{"formula": "rhombohedral Ge4 Pd1 Pt2", "sg": "R-3m", "case": "(11-20) surface, 4.0 Å thick film", "xc": "MS-PBEl", "calculated band gap Eg [eV]": 0.00}
{"formula": "rhombohedral Al2 Hf1 Sc4", "sg": "R-3m", "case": "(0001) surface, 7.3 Å thick film", "xc": "DFT-PBEsol", "density of states within about 0.2 eV of the Fermi energy [states/eV per atom]": 1.620}
{"formula": "triclinic C6 Hf1 Ta4 V3", "sg": "P1", "xc": "DFT-PBEsol", "E_form [eV atom⁻¹]": -0.67}
{"formula": "Ge2 O3", "case": "Se atom occupying an O lattice site (Se_O) in a sheet, 1-in-18 replacement", "xc": "DFT (LDA)", "remark": "doubtful", "ionisation energy [eV]": 5.90}
{"formula": "hexagonal Ge2 Ni3 Zr1", "sg": "P6₃/mmc", "case": "(10-10) surface, 10.3 Å thick film", "xc": "DFT (r2SCAN)", "density of states within about 0.2 eV of the Fermi energy [states/eV per atom]": 0.701}
{"formula": "tetragonal C1 In4 S2 Si1", "sg": "I-42m", "xc": "MS2", "remark": "doubtful: it includes the strain energy of another functional's geometry", "E_form [eV atom⁻¹]": 0.03}
{"formula": "Hf4AuGaN2", "sg": "P-6m2", "case": "Ge substituting for Ga, 1 in 4", "xc": "r²SCAN+rVV10", "density of states within about 0.4 eV of the Fermi energy [states/eV per atom]": 0.318}
{"formula": "monoclinic Si1 Te1", "sg": "C2", "case": "atomically thin sheet, 3-layer slab", "xc": "r²SCAN+rVV10", "electron affinity (EA) [eV]": 3.68}
{"formula": "triclinic ordered Hf₀.₃₇₅Zr₀.₆₂₅N", "sg": "P-1", "case": "S atom occupying a N lattice site (S_N) (site 2 of 4), 1-in-16 replacement", "xc": "DFT-PBEsol", "substitution energy E_sub [eV]": 2.47}
{"formula": "monoclinic Hf1 Nb4 Ta4 Zr3", "sg": "Cm", "xc": "DFT (r2SCAN)", "E_form [eV atom⁻¹]": 0.08}
{"formula": "tetragonal Ag1 Co2 S4", "sg": "I4₁/amd", "case": "Pb atom occupying an Ag lattice site (Pb_Ag), 1-in-4 replacement", "xc": "PBEsol+DMFT", "maximum PM-phase persistent d-shell moment [μ_B]": 0.057, "largest instantaneous d-shell moment m_inst [μ_B]": 1.298}
{"formula": "orthorhombic ordered InP₀.₂₅As₀.₇₅", "sg": "Pmn2₁", "case": "(100) surface, 6.4 Å thick film", "xc": "PET-MAD-S 1.6 (machine-learned potential)", "surface energy [J/m2]": 0.66}
{"formula": "monoclinic Ag1 Cs1 Rb1 Sb1", "sg": "P2₁/m", "case": "Ba atom occupying a Rb lattice site (Ba_Rb), 1-in-8 replacement", "xc": "DFT (r2SCAN)", "a [Å]": 6.635, "b [Å]": 6.613, "c-axis lattice parameter [Å]": 7.592, "⟨d⟩ from the doped site to its 15 NNs [Å]": 4.156, "volume change per atom [%]": -0.763}
{"formula": "Na2CdSTe", "sg": "P3m1", "case": "Zn substituting for Cd, 1 in 9", "xc": "hybrid DFT (HSE06)", "calculated largest energy gap near the Fermi level [eV]": 2.203, "calculated E_LUMO − E_HOMO [eV]": 2.203}
{"formula": "orthorhombic Bi2 Mo1 O6", "sg": "Aea2", "xc": "DFT (r2SCAN)", "E_form [eV atom⁻¹]": -1.79}
{"formula": "trigonal Co3 Ge1 Mn2", "sg": "P-3m1", "case": "(10-10) surface, 3.5 Å thick film", "xc": "DFT (r2SCAN)", "remark": "doubtful: it includes the strain energy of another functional's geometry", "surface energy [J/m2]": 2.25}